DFT results

1. alpha-molybdenum diboride in P6/mmm, Na dopant on a Mo site (NaMo), substituted fraction x = 1/18: DFT (PBEsol) substitution energy 0.95 eV
2. moganite (silica) in C2/c, Zn dopant on a Si site (ZnSi) (site 2 of 2), substituted fraction x = 1/18: PET-OMat-S+D3(BJ) (machine-learned potential) substitution energy 8.95 eV
3. orthorhombic Pd13Cu3 in Amm2, Ni dopant on a Pd site (NiPd) (site 3 of 7), substituted fraction x = 1/26: r2SCAN+rVV10 (remark: doubtful: it includes the strain energy of another functional's geometry) substitution energy -0.02 eV
4. hexagonal Ti3GeN2 in P63/mmc, As dopant on a N site (AsN), substituted fraction x = 1/16: PET-OMAD-S (machine-learned potential) substitution energy 5.33 eV
5. Ni3Ti-type TiPd3, Sn dopant on a Ti site (SnTi) (site 2 of 2), substituted fraction x = 1/12: r2SCAN+SOC (remark: doubtful: it includes the strain energy of another functional's geometry) substitution energy 0.65 eV
6. trigonal SrAgIn in P31m, Li dopant on an Ag site (LiAg) (next to 3 In and 6 Sr), substituted fraction x = 1/9: SevenNet-l3i5 (machine-learned potential) substitution energy 0.30 eV
7. trigonal Hf2Ni12Si7 in P-3, Ge dopant on a Si site (GeSi) (6-fold site), substituted fraction x = 1/14: HSE06 hybrid DFT (remark: doubtful: it includes the strain energy of another functional's geometry) substitution energy 0.40 eV
8. monoclinic Cu2In2S3Te in C2, Pb dopant on a Cu site (PbCu), substituted fraction x = 1/8: mBEEF (remark: doubtful: it includes the strain energy of another functional's geometry) substitution energy 1.20 eV
9. HgZn3Se3Te in P3m1, Br substituting for Te, 1 in 4: DFT-LDA (remark: doubtful: it includes the strain energy of another functional's geometry) substitution energy -0.62 eV
10. tetragonal LaY4Ag in P4/mmm, Cu dopant on an Ag site (CuAg), substituted fraction x = 1/4: PET-OMat-S (machine-learned potential) substitution energy 0.27 eV
11. trigonal Ag2Cu in P3m1, Au dopant on an Ag site (AuAg) (site 6 of 6), substituted fraction x = 1/24: r2SCAN+rVV10 substitution energy -0.30 eV
12. rocksalt scandium monoselenide, Bi dopant on a Sc site (BiSc), substituted fraction x = 1/16: DFT-LDA (remark: doubtful: it includes the strain energy of another functional's geometry) substitution energy 5.80 eV
13. tetragonal Hf2MoPd in P4/mmm, Pb dopant on a Mo site (PbMo), substituted fraction x = 1/8: r2SCAN+SOC (remark: doubtful: it includes the strain energy of another functional's geometry) substitution energy 0.84 eV
14. tetragonal Hf2TiSiO8 in I-4m2, Bi dopant on a Ti site (BiTi), substituted fraction x = 1/4: DFT (PBEsol) substitution energy 8.10 eV
15. tetragonal Ir2CuZn5 in I4/mmm, Pd dopant on an Ir site (PdIr), substituted fraction x = 1/8: HSE06 hybrid DFT substitution energy -0.74 eV
16. tetragonal Sn2TiO4 in P42/mbc, Ta dopant on a Sn site (TaSn), substituted fraction x = 1/8: MS-B86bl (remark: doubtful: it includes the strain energy of another functional's geometry) substitution energy 0.89 eV
17. A15-type V3Ge, Cr dopant on a Ge site (Cr_Ge), substituted fraction x = 1/8: DFT-LDA (remark: doubtful: it includes the strain energy of another functional's geometry) substitution energy 1.07 eV
18. tetragonal diplatinum silicide in I4/mmm, Mn dopant on a Pt site (MnPt), substituted fraction x = 1/16: DFT (PBEsol) substitution energy 0.88 eV
19. monoclinic lutetium pyrosilicate in C2/m, Sn dopant on a Lu site (SnLu), substituted fraction x = 1/6: r2SCAN meta-GGA substitution energy 7.28 eV
20. orthorhombic Y5Pt2Ag in Fmmm, Ir dopant on a Pt site (IrPt), substituted fraction x = 1/8: OFR2 (remark: doubtful: it includes the strain energy of another functional's geometry) substitution energy 0.50 eV
21. tetragonal Sc5Ru4Ga in P4/mmm, Cd dopant on a Ga site (CdGa), substituted fraction x = 1/4: r2SCAN meta-GGA (remark: doubtful) substitution energy 0.69 eV
22. orthorhombic MgLa2Pt3Zn4 in C222, Ag dopant on a Zn site (AgZn) (site 1 of 3), substituted fraction x = 1/12: optPBE-vdW (remark: doubtful: it includes the strain energy of another functional's geometry) substitution energy 0.48 eV
23. cubic Hf3N4 in I-43d, Ti substituting for Hf, 1 in 12: r2SCAN+rVV10 (remark: doubtful: it includes the strain energy of another functional's geometry) substitution energy 1.15 eV
24. tetragonal In4PAs2Sb in P-4m2, C dopant on a P site (CP), substituted fraction x = 1/4: r2SCAN meta-GGA substitution energy 3.34 eV
25. zincblende magnesium telluride, Ga dopant on a Mg site (GaMg), substituted fraction x = 1/16: r2SCAN meta-GGA substitution energy 2.31 eV
26. hexagonal BaPtZn in P63/mmc, Al dopant on a Zn site (AlZn), substituted fraction x = 1/12: r2SCAN+SOC (remark: doubtful: it includes the strain energy of another functional's geometry) substitution energy -0.23 eV
27. hexagonal LaCu2Al3 in P6/mmm, Pd dopant on a Cu site (PdCu), substituted fraction x = 1/18: HSE06 hybrid DFT (remark: doubtful: it includes the strain energy of another functional's geometry) substitution energy -1.67 eV
28. RbAg3Se2 in P-3m1, S substituting for Se, 1 in 12: PET-OMat-S (machine-learned potential) substitution energy 0.00 eV
29. enargite-type Cu3SbS4, Mg dopant on a Cu site (MgCu) (site 1 of 2), substituted fraction x = 1/12: DFT-LDA (remark: doubtful: it includes the strain energy of another functional's geometry) substitution energy -1.41 eV
30. tetragonal NbCrPt6 in P4/mmm, vanadium dopant on a Cr site, substituted fraction x = 1/4: DFT (PBEsol) substitution energy -0.67 eV
31. K4Cu2SbBi in Amm2, Se substituting for Sb, 1 in 4: PET-OMat-S (machine-learned potential) substitution energy -0.78 eV
32. hexagonal Zr3GaN2 in P63/mmc, C dopant on a N site (CN), substituted fraction x = 1/12: DFT (PBEsol) substitution energy 1.77 eV